DFT results

the reaction Co(acac)2* → Co(CH3C(O)CHC(CH2)O)(acac)* + H* on Co/Si-terminated CoSi(100) precovered with 10.2 H per nm², 1.56 nm² cell, acac: acetylacetonate by r²SCAN+rVV10//rev-vdW-DF2 (remark: the same calculation in rev-vdW-DF2 missed its lab check on clean surfaces' barriers; the slab's lower magnetic state isn't used; may be bound too weakly, as this method favours another spin) → barrier height from the adsorbed reactant to the transition state 1.40 eV, energy of the activated complex relative to the reactant in the gas phase -0.08 eV, transition-state energy relative to that on the clean surface, both referenced to the gas phase 2.18 eV
reaction AlH(N(CH3)2)* → AlH* + N(CH3)2* on Al-terminated D023-ZrAl3(110) by r²SCAN+rVV10//rev-vdW-DF2 (remark: the same calculation in rev-vdW-DF2 missed its lab check) → barrier height from the adsorbed reactant to the transition state 0.84 eV
surface reaction cyclo[CH(SiI)CHCHCHCH]* -> cyclo[CH(Si)CHCHCHCH]* + I* on mixed Ni–Si-terminated NiSi(010) (cell setting with b < a < c) by rev-vdW-DF2 (remark: this method missed its lab check; the saddle has no imaginary mode on a rigid slab) → barrier height from the adsorbed reactant to the transition state 0.26 eV
step cyclo[C(CH₃)(SiI₃)CHCHCHCH]* → (C5H4CH3)* + SiI₃* on Si-terminated ZrSi₂(021) (axes c < a < b) by r²SCAN+rVV10//rev-vdW-DF2 (remark: the same calculation in rev-vdW-DF2 missed its lab check) → barrier height from the adsorbed reactant to the transition state 1.27 eV, energy of the activated complex relative to the reactant in the gas phase -0.13 eV
reaction Al(C2H5)2(acac)* → Al(C2H5)(acac)* + C2H5* on Al/Ru-terminated RuAl(110), acac: acetylacetonate by RPBE//rev-vdW-DF2 (remark: the reactant is unbound in this method, so this means little) → barrier height from the adsorbed reactant to the transition state 0.09 eV
the reaction CH3C(CH2)NC(CH3)NCH(CH2)CH2* → CH2CH(CH2)NC(CH3)NC(CH2)CH2* + H* on Al-terminated NiAl(100) by r²SCAN+rVV10//rev-vdW-DF2 (remark: the same calculation in rev-vdW-DF2 missed its lab check) → barrier height from the adsorbed reactant to the transition state 0.73 eV
the reaction Si2Cl6* → SiCl2SiCl3* + Cl* on Si-terminated C54-TiSi2(111) precovered with 3.7 CH3CH(CH3)O per nm², 1.36 nm² cell by rev-vdW-DF2 (remark: this method missed its lab check on clean surfaces' barriers; the surface itself rearranges; the barrier may be too low, as DFT didn't follow the whole path) → barrier height from the adsorbed reactant to the transition state 0.83 eV, energy of the activated complex relative to the reactant in the gas phase 0.26 eV
reaction NiCp(NO)* → Ni(NO)* + (Cp)* on Ni-terminated δ-Ni2Si(100) (axes b < a < c) precovered with 22.9 Ni per nm², lateral cell area: 1.05 nm² by optB88-vdW//rev-vdW-DF2 (remark: the same calculation in rev-vdW-DF2 missed its lab check on clean surfaces' barriers; the saddle has no imaginary mode on a rigid slab) → barrier height from the adsorbed reactant to the transition state 0.14 eV, energy of the activated complex relative to the reactant in the gas phase -3.59 eV
Ni(CO)₄(a) → Ni(CO)₃(a) + CO(a) on Si-terminated NiSi₂(111) with 2.6 adsorbed N(CH₃)₂ per nm², lateral cell area: 1.15 nm² by rev-vdW-DF2 (remark: this method missed its lab check on clean surfaces' barriers; an adsorbed state may be short-lived) → barrier height from the adsorbed reactant to the transition state 0.96 eV
reaction cyclo[CH₂CH₂CH₂CH₂CH₂CH₂CH₂CH₂]* → cyclo[CH₂CH₂CH₂CH₂CH₂CH₂CH₂CH]* + H* on Al/Cu-terminated θ-CuAl₂(101) by RPBE//rev-vdW-DF2 (remark: the reactant is unbound in this method, so this means little) → barrier height from the adsorbed reactant to the transition state 1.88 eV
reaction Ti(CH3)(Cp)* → Ti(CH3)* + (Cp)* on Si/Ti-terminated Ti5Si3(0001) by RPBE//rev-vdW-DF2 (remark: the program warned about an electronic state; the saddle has no imaginary mode on a rigid slab) → barrier height from the adsorbed reactant to the transition state 0.88 eV
CHC(O)CCHCO* fragmentation step giving CHCC(CH)O* + CO* on an Ir(100) slab by r²SCAN+rVV10//rev-vdW-DF2 (remark: the same calculation in rev-vdW-DF2 missed its lab check) → barrier height from the adsorbed reactant to the transition state 0.22 eV
CCC(a) → C2(a) + C(a) on the nickel (111) surface by rev-vdW-DF2 (remark: this method missed its lab check; the surface itself rearranges) → barrier height from the adsorbed reactant to the transition state 1.41 eV
the reaction Cu(P(CH3)3)(Cp)* → Cu(Cp)* + P(CH3)3* on Cu(111) by optB88-vdW//rev-vdW-DF2 (remark: the same calculation in rev-vdW-DF2 missed its lab check) → barrier height from the adsorbed reactant to the transition state 0.40 eV, energy of the activated complex relative to the reactant in the gas phase -1.47 eV
loss of one H atom from adsorbed CH₃CH₂OH to the Ru(0001) surface, leaving CH₂CH₂OH* and H*, at a CH₃ precoverage of 5.9 per nm², lateral cell area: 1.02 nm² by optB88-vdW//rev-vdW-DF2 (remark: the same calculation in rev-vdW-DF2 missed its lab check on clean surfaces' barriers) → barrier height from the adsorbed reactant to the transition state 0.86 eV, reverse Ea relative to isolated adsorbed products 1.02 eV, energy of the activated complex relative to the reactant in the gas phase 0.17 eV
reaction Me-amd* → CH3NC(CH3)NCH2* + H* on Al-terminated Ni2Al3(10-11), Me-amd: N,N'-dimethylacetamidinate by optB88-vdW//rev-vdW-DF2 (remark: the same calculation in rev-vdW-DF2 missed its lab check) → barrier height from the adsorbed reactant to the transition state 1.16 eV
reaction Hf(MeCp)(CH3)* → Hf(MeCp)* + CH3* on Si-terminated HfSi(210) (axes b < c < a) by RPBE//rev-vdW-DF2 → barrier height from the adsorbed reactant to the transition state 1.38 eV
the reaction Pt(CH3)3(Cp)* → Pt(CH3)2(Cp)* + CH3* on Si-terminated PtSi(011) (axes b < a < c) precovered with 15.8 Si per nm², 1.58 nm² cell by rev-vdW-DF2 (remark: this method missed its lab check on clean surfaces' barriers; the surface itself rearranges; the search may have missed a lower arrangement of the layer) → barrier height from the adsorbed reactant to the transition state 0.81 eV, energy of the activated complex relative to the reactant in the gas phase 0.18 eV
dissociation of adsorbed TaF₅ into TaF₄* and F* on Si-terminated TaSi₂(10-12) bearing 3.9 N(CH₃)₂ per nm², lateral cell area: 1.53 nm² by optB88-vdW//rev-vdW-DF2 (remark: the same calculation in rev-vdW-DF2 missed its lab check on clean surfaces' barriers; the layer rearranges into a higher form than its reference, and a lower one may exist) → barrier height from the adsorbed reactant to the transition state 1.16 eV, energy of the activated complex relative to the reactant in the gas phase 0.69 eV
Al(acac)(CH₃)₂* → Al(acac)(CH₃)* + CH₃* on Mo(111), acac: acetylacetonate by rev-vdW-DF2 (remark: this method missed its lab check) → barrier height from the adsorbed reactant to the transition state 0.67 eV, energy of the activated complex relative to the reactant in the gas phase -2.76 eV
surface reaction Hf(NH₂)F₂_ads → Hf(NH₂)F_ads + F_ads on HfN(100), Hf/N termination by r²SCAN+rVV10//rev-vdW-DF2 (remark: the same calculation in rev-vdW-DF2 missed its lab check) → barrier height from the adsorbed reactant to the transition state 0.94 eV
the reaction Co(tmeda)Cl* → Co(tmeda)* + Cl* on Co/Si-terminated CoSi2(110), tmeda: tetramethylethylenediamine by optB88-vdW//rev-vdW-DF2 (remark: the same calculation in rev-vdW-DF2 missed its lab check; only an estimate, as no saddle converged) → barrier height from the adsorbed reactant to the transition state 0.16 eV
the reaction Si3H8* → SiH3SiH2SiH2* + H* on Si-terminated NbSi2(10-12) precovered with 16.3 F per nm², 1.53 nm² cell by rev-vdW-DF2 (remark: this method missed its lab check on clean surfaces' barriers; the surface itself rearranges; the layer rearranges into a lower form than its reference; it may split as it lands; the layer has a lower arrangement that the search missed; the barrier may be far too high, as the path may not begin at the reactant's lowest pose; counts from the reactant's rearranged layer; the top may be too high, as its layer is in a higher form than the reactant's; may include a further rebuilding of the surface) → barrier height from the adsorbed reactant to the transition state 2.17 eV
reaction Sc(N(CH3)2)3* → Sc(CH3NCH2)(N(CH3)2)2* + H* on Al/Sc-terminated Al3Sc(111) precovered with 3.4 CH3CH(CH2)CH3 per nm², lateral cell area: 2.03 nm² by RPBE//rev-vdW-DF2 (remark: the reactant is unbound in this method, so this means little) → barrier height from the adsorbed reactant to the transition state 4.44 eV